Calculated properties

compound & case & theory & remark & reaction barrier referenced to the separately adsorbed reactants [eV] \\
\hline
the reaction Ru(Me-amd)* + H* → Ru* + HMe-amd* on Ru(0001) & HMe-amd: N,N'-dimethylacetamidine, Me-amd: N,N'-dimethylacetamidinate & r2SCAN+rVV10//rev-vdW-DF2 & the same calculation in rev-vdW-DF2 missed its lab check; the saddle is only one stage's, and another may be higher; DFT didn't follow the whole path & 1.44 \\
MoF$_{6}$* + H* → MoF$_{5}$* + HF* step on the (111) surface of Mo & - & r2SCAN+rVV10//rev-vdW-DF2 & the same calculation in rev-vdW-DF2 missed its lab check; only an estimate, as no saddle converged; further bonds break past the saddle & 0.02 \\
HCOOH* + Cl* → HCOO* + HCl* step on the (111) surface of Ir & - & r2SCAN+rVV10//rev-vdW-DF2 & the same calculation in rev-vdW-DF2 missed its lab check; the top lies below the separated reactants or products & 0.34 \\
CH$_{2}$CHCCHCHCHC* + O* → CHCHCCHCHCHC* + OH* step on the (111) surface of Rh & - & RPBE//rev-vdW-DF2 & - & 1.44 \\
Ti(NH$_{2}$)I$_{3}$ + H → Ti(NH$_{2}$)I$_{2}$ + HI reaction with all species adsorbed on N/Ti-terminated TiN(100) & - & rev-vdW-DF2 & this method missed its lab check; only an estimate, as no saddle converged; the top lies below the separated reactants or products & 1.85 \\
reaction MoCl$_{2}$* + H* → MoCl* + HCl* on Si-terminated tetragonal MoSi$_{2}$(112) & - & RPBE//rev-vdW-DF2 & - & 1.67 \\
CH$_{2}$NC(CH$_{3}$)NC* + O* → CHNC(CH$_{3}$)NC* + OH* step on the (111) surface of Ni & - & optB88-vdW//rev-vdW-DF2 & the same calculation in rev-vdW-DF2 missed its lab check & 1.28 \\
surface reaction H$_{2}$O(ads) + I(ads) → HI(ads) + OH(ads) on the Si-terminated (011) surface of MnP-type RhSi (lattice parameters b < a < c) & - & RPBE//rev-vdW-DF2 & a lower minimum lies just before the saddle; the saddle is mainly another motion than the bond's breaking & 0.28 \\